Simulation summary

## KV6O11 [P21]
hybrid DFT (HSE06) results
theoretical minimum direct band gap: 1.61 eV

## Ti2V3C4 [C2/m]
DFT (r2SCAN) results
electron occupation of the 3d subshell per titanium atom: 2.8
E_F-referenced center of mass of the occupied Ti 3d partial DOS: -2.92 eV
electron occupation of the 3d subshell per vanadium atom: 3.8
E_F-referenced center of mass of the occupied V 3d partial DOS: -3.32 eV
electron occupation of the 2p subshell per carbon atom: 3.3
E_F-referenced center of mass of the occupied C 2p partial DOS: -4.25 eV

## Ag2CuInF6 [P21/c]
DFT (r2SCAN) results
ρ × λ (worst axis): 117 ×10⁻¹⁶ Ω m²
spin polarization of the current: 70 %

## lithium hexafluoromanganate(IV) (Li2MnF6) [P-3m1]
r2SCAN+U results
mean Bader basin volume V_Bader of Li: 2.9 Å3
mean Bader basin volume V_Bader of Mn: 6.2 Å3
mean Bader basin volume V_Bader of F: 13.1 Å3

## Sr5Al2Si2N8 [Pbcn]
DFT (r2SCAN) results
ΔE_f: -1.30 eV per atom

## La2SbSe [R-3m]
r2SCAN+rVV10 results
elastic constant C11: 111 GPa
elastic constant C12: 34.6 GPa
elastic constant C13: 50.9 GPa
elastic constant C33: 91.0 GPa
elastic constant C44: 55.5 GPa
elastic constant C14: 22.7 GPa

## Sc2SbSe [P-6m2]
DFT (r2SCAN) results
real permittivity ε′ at 633 nm: 5.4
Im(ε) at 633 nm: 9.2

## BaMn2O4 [P2_1/m]
r2SCAN+U results
elastic constant C44: 26.4 GPa
elastic constant C55: 18.7 GPa
elastic constant C66: 48.8 GPa
elastic constant C15: -0.1 GPa
elastic constant C25: 0.1 GPa
elastic constant C35: -0.1 GPa